First-principles data

Formula & Symmetry & Theory & Remark & Result \\
\hline
IrNTe & P21/c & PBEsol & - & minimum optical phonon frequency ω_min at the Γ point (imaginary modes negative) 110.6 cm^-1 \\
Sc-Co-Cd compound Sc3CoCd & P63/mmc & MACE-MPA-0 (machine-learned potential) & without LO-TO splitting & highest phonon wavenumber at q = 0 (without LO–TO splitting) 258 cm^-1 \\